Calculated properties

- aqueous-phase rupture of the W–N linkage in WO2(OH)-NHWO2OH, a molecular model of surface-oxidised tungsten nitride, by H2O2 whose O–O bond stays unbroken, extra explicit waters: 3, etchant: 1 M, path: new group binds to the metal first: B3LYP-D4/C-PCM (remark: this method missed its lab check; the metal has fewer neighbors than in many solids, so may react far more easily than its film; the metal may hold too few waters; ωB97M-V's barriers on metals are below measured ones; forms with a further bridge, which can be much lower, were left out) Gibbs energy rise at 25 °C (between the two points that set ωB97M-V's barrier) 26.7 kJ/mol
- oxidation of the Ge–Ge bond in the germanium cluster model Ge(OH)2F–GeH3 by peracetic acid in aqueous solution, reactants plus 3 explicit H2O, etchant conc. 1 M, multistep oxidative route: B3LYP-D4/C-PCM (remark: this method missed its lab check; ωB97M-V's barriers for Ge and SiGe are far above those from measured etch rates) Gibbs energy rise at 25 °C (between the two points that set ωB97M-V's barrier) 91.1 kJ/mol
- the aqueous cleavage of the Sn-O bond of Sn(OH)3-OGa(OH)2(H2O) (a cluster model of an oxide of In, Ga, Zn or Sn, such as IGZO or ITO) by oxalic acid, 3 further explicit waters, etchant at 1 mol/L, a path on which the metal first binds the new group: B3LYP-D4/C-PCM (remark: this method missed its lab check; rough, as its top isn't a saddle; the metal has fewer neighbors than in many solids, so may react far more easily than its film; the metal may hold too few waters; ωB97M-V's barriers on metals are below measured ones; forms with a further bridge, which can be much lower, were left out) Gibbs energy rise at 25 °C (between the two points that set ωB97M-V's barrier) 53.9 kJ/mol
- H3PO4-mediated Si–N bond cleavage in the SiF3-N(SiH3)2 cluster model of SiN_x in water, no extra explicit H2O, [etchant] = 1 M, associative mechanism: B3LYP-D4/C-PCM (remark: this method missed its lab check; ωB97M-V's Si-N barriers are far below those from measured etch rates) Gibbs energy rise at 25 °C (between the two points that set ωB97M-V's barrier) 41.9 kJ/mol
- reaction Si(SiH3)F2-SiH3 + H2O (Si-Si cleavage, aqueous, Si cluster model), 1 further explicit water, in pure water, direct path with no adduct: B3LYP-D4/C-PCM (remark: this method missed its lab check) Gibbs energy rise at 25 °C (between the two points that set ωB97M-V's barrier) 123.9 kJ/mol
- the aqueous cleavage of the Si-Ge bond of SiH2(GeH3)-GeH3 (a cluster model of SiGe) by F⁻, 6 further explicit waters, etchant at 1 mol/L, associative path: B3LYP-D4/C-PCM (remark: this method missed its lab check; ωB97M-V's barriers for Ge and SiGe are far above those from measured etch rates) Gibbs energy rise at 25 °C (between the two points that set ωB97M-V's barrier) 93.7 kJ/mol
- cleavage of the Si–O bond in Si(CH3)2(OH)-OSi(OH)3, a molecular model of low-k organosilicate glass, by aqueous H3PO4 + H3O⁺, associative mechanism, 3 additional explicit waters, preformed etchant complex at 1 mol/L: B3LYP-D4/C-PCM (remark: this method missed its lab check) Gibbs energy rise at 25 °C (between the two points that set ωB97M-V's barrier) 92.5 kJ/mol
- Ti(OH)3–OTi(OH)3 + H2O (aqueous Ti–O cleavage, TiO2 cluster model), microsolvated with 1 extra H2O, in neat H2O, hydrolysis mechanism: B3LYP-D4/C-PCM (remark: this method missed its lab check; the metal has fewer neighbors than in many solids, so may react far more easily than its film; the metal may hold too few waters; ωB97M-V's barriers on metals are below measured ones; forms with a further bridge, which can be much lower, were left out) Gibbs energy rise at 25 °C (between the two points that set ωB97M-V's barrier) 51.4 kJ/mol
- oxidation of the Si–Ge bond in the SiGe cluster model Si(GeH3)(OH)2-GeH3 by HO2⁻ in water, reactants plus 4 explicit H2O, etchant conc. 1 M, multistep oxidative route: B3LYP-D4/C-PCM (remark: this method missed its lab check; ωB97M-V's barriers for Ge and SiGe are far above those from measured etch rates) Gibbs energy rise at 25 °C (between the two points that set ωB97M-V's barrier) 35.0 kJ/mol
- aqueous-phase Si–F hydrolysis of Si(OH)3-F by H2O, microsolvated by 4 additional waters, in pure water, associative channel: B3LYP-D4/C-PCM (remark: this method missed its lab check) Gibbs energy rise at 25 °C (between the two points that set ωB97M-V's barrier) 64.7 kJ/mol
- the aqueous cleavage of the Si-Si bond of SiH3-SiH3 (a cluster model of silicon) by F⁻, 1 further explicit water, etchant at 1 mol/L, associative path: B3LYP-D4/C-PCM (remark: this method missed its lab check; rough, as its top isn't a saddle; with so few waters the barrier may be far off) Gibbs energy rise at 25 °C (between the two points that set ωB97M-V's barrier) 73.7 kJ/mol
- aqueous cleavage of the Si-O bond of Si(OH)3-OH by water (helped by H2PO4⁻), associative pathway, 3 additional explicit waters, etchant concentration 1 mol/L: B3LYP-D4/C-PCM (remark: this method missed its lab check) Gibbs energy rise at 25 °C (between the two points that set ωB97M-V's barrier) 57.3 kJ/mol